[LDA] Mg4Se3Te (P-43m, no. 215), Sb atom occupying a Se lattice site, substitution level 1/12 (remark: doubtful: it includes the strain energy of another functional's geometry): substitution energy = 3.18 eV
[PBEsol] BeHgTe3Zn(010) slab (Cm, no. 8), film thickness 4.3 Å: calculated smallest direct gap = 1.859 eV
[PBEsol] Mg2SO (P4/mmm): density = 2.917 g/cm³, mean distance to the nearest neighbour = 2.378 Å, mean distance from O to its 6 nearest neighbours = 2.396 Å, mean distance from S to its 6 nearest neighbours = 2.396 Å
[r2SCAN] Al2AsP(010) slab (Cm, no. 8), film thickness 6.0 Å (remark: doubtful: it includes the strain energy of another functional's geometry): surface energy = 1.00 J/m²
[rev-vdW-DF2] CrCl3 (C2/m), sheet, 1 layer: electron affinity = 4.99 eV
[rev-vdW-DF2] Bi3GeScTe7 (P3m1, no. 156), neutral Te vacancy (site 4 of 7), 36-atom simulation cell, with respect to the elemental phases (remark: doubtful): defect formation energy = 1.33 eV
[PBE0@PBE] AlGaIn2N4 (I-4, no. 82), neutral In-on-Ga antisite, supercell of 32 atoms: calculated widest gap near the Fermi level = 2.618 eV, calculated gap between filled and empty levels = 2.618 eV
[SevenNet-l3i5 (machine-learned potential)] Ru3Rh (Pmmn), (010) surface, 6.5 Å film: surface energy = 2.47 J/m²
[PW91] Al2GaInO6 (Cm, no. 8): energy of formation = -2.32 eV per atom
[PBEsol] CoCuNi(100) slab (I4mm, no. 107), film thickness 3.7 Å: net moment = 0.82 μB per atom
[PBE+D3(BJ)] Hf2SSe2Te (P3m1), neutral Hf vacancy (next to 3 Se and 3 Te), 24-atom cell, from the pure elements: defect formation energy = 4.75 eV
[RPBE] CuSbSr (P63/mmc, no. 194), Ge atom occupying a Sb lattice site, substitution level 1/8 (remark: doubtful: it includes the strain energy of another functional's geometry): substitution energy = 0.85 eV
[PBE+D4] InGaTe2 (P63mc), sheet, 1 layer: hole mass (harmonic mean over directions) = 0.245 m_e
[PET-MAD-S 1.6 (machine-learned potential)] MoTa(010) slab (Cmmm, no. 65), film thickness 9.3 Å: surface energy = 2.64 J/m²
[PET-OMAD-S (machine-learned potential)] HfPt2S2Se3Te (Cm, no. 8) (remark: doubtful: it includes the strain energy of another functional's geometry): energy of formation = -0.65 eV per atom
[SevenNet-l3i5 (machine-learned potential)] PtCuAl4 (P4/mmm), Cd substituting for Cu, 1 in 4: substitution energy = 0.79 eV